Simulation summary

Compound & Space group & Theory & Mean distance from Zn to its 12 nearest neighbours [Å] & Mean distance from Li to its 12 nearest neighbours [Å] \\
\hline
Cu₈Li₃Zn₃ & C2/m, no. 12 & r²SCAN & 2.573 & 2.574 \\